First-principles data

With mBEEF, we obtain for SnMn<sub>4</sub>Se<sub>2</sub>Te<sub>3</sub> in #119 a magnetic moment per atom of 2.00 μB/atom.

With PET-OMat-S (machine-learned potential), we obtain for Co<sub>2</sub>RhAl<sub>4</sub> in #166 an elastic modulus C<sub>44</sub> of 71.99 GPa, a ν<sub>H</sub> of 0.267, a longitudinal wave speed c<sub>L</sub> in a polycrystal of 6.585 km s⁻¹, a transverse sound velocity v<sub>t</sub> of the polycrystalline aggregate of 3.713 km s⁻¹ and a Θ<sub>D</sub> (elastic) of 514.7 K.